Computed values

In the lab, AlP (F-43m) shows a band gap of 2.42 eV (298 K). With LAK, we obtain for cubic AlP a calculated E_gap of 2.4 eV.
Calculations on CoAgTe4 (P2/m, monoclinic) (under 0.5 GPa pressure) with r2SCAN yield a maximum first-shell bond length around cobalt of 2.596 Å and a change in cell volume of -1.499 %.
Calculations on AuAg3 (Pmm2, orthorhombic) with PET-MAD-S 1.6 (machine-learned potential) yield a ΔE_f of 0.0 eV/atom.
Calculations on Ca4BiSeSI (I-4m2) with HSE06 yield a cell volume per atom of 30 Å³ per atom.
Calculations on Ti5In (P4/mmm, tetragonal) with PBEsol yield a resistivity–mean free path product in the basal plane of 8.979 10⁻¹⁶ Ω m², a ρ_0λ along c of 74.02 10⁻¹⁶ Ω m² and a VRH Poisson's ratio of 0.342.
With r2SCAN, we obtain for MoNbAl2 (P4/mmm, tetragonal) a DOS within ~0.2 eV of E_F of 0.608 states/eV per atom and a Fermi velocity averaged over the Fermi surface of 5.787 10⁵ m/s.
Calculations on Cu2GaAlO4 (Pnnm) with PBEsol (remark: without LO-TO splitting) yield a highest-frequency Γ mode without LO–TO splitting of 771 cm^-1.
With r2SCAN, we obtain for Ba5SSe4 (Immm) a ρ of 4.778 g/cm^3, a mean NN distance of 3.281 Å, an a of 4.665 Å, a length of lattice vector b of 6.605 Å, a c of 23.34 Å and a mean distance between the barium site and the 6 closest atoms of 3.301 Å.